Calculated properties

DFT (r2SCAN) predicts that Ni6Ga2In [C2/m] has an average In-site bond length (10 nearest neighbors) of 2.576 Å.